DFT results

At the AMSET (on r2SCAN's bands) level, GaAsSe in Pnma shows an electron mobility (μe) of the cell's absorber of 287.9 cm² V⁻¹ s⁻¹ and a hole mobility in the cell of 70.3 cm² V⁻¹ s⁻¹.
At the r2SCAN meta-GGA level, Ti5GeSi2 in I4/mcm shows a largest atom-resolved magnetic moment of 0.44 μ_B, a volume magnetization μ0M of 0.00 T, an absolute spin polarisation at the Fermi level of 0.00 % and a min(E_non-FM) − EFM of -17 meV per magnetic atom.
At the r2SCAN+U level, iron tellurate in Pbcn shows a crystal density of 5.82 g/cm3.
At the r2SCAN meta-GGA level, cubic BaSnO3 in Pm-3m (no spin) shows a modulus of rigidity of 103 GPa and a Young's modulus of 253 GPa. Experiment gives BaSnO3 (cubic, Pm-3m) a shear modulus of 99.9 GPa (ceramic, 298 K, about 95% dense) and a Young's modulus of 244 GPa (ceramic, 298 K, about 95% dense).
According to HSE06 hybrid DFT, LaIn3S6 in P21/m has a computed direct band gap of 2.05 eV and a bandgap calculated with spin–orbit coupling (SOC) of 1.99 eV.
According to r2SCAN meta-GGA, Zr3Fe8Cu in R3m has a computed Eg of 0.00 eV.
According to r2SCAN meta-GGA, SrCd2As2 in P-3m1 has an average volume per atom of 25.9 Å3/atom.
At the r2SCAN+rVV10 level, Cd2ZnTe3 in Cc shows an average volume per atom of 32.3 Å3/atom.
At the r2SCAN meta-GGA level, YNi4As2 (210) in P42/mnm (spin polarization neglected) shows a surface energy γ of 1.54 J/m^2.
At the r2SCAN meta-GGA level, the (112) surface of Ti6Ga2N in P4/mmm shows a surface energy γ of 2.00 J/m^2.
At the r2SCAN+rVV10 level, InSiTe3 in P-31m shows a bulk modulus K of 27 GPa.
According to HSE06, with r2SCAN's spin-orbit correction, CuGa3As2Te2 in P-4m2 has a computed energy gap of the cell's light-absorbing material of 0.81 eV.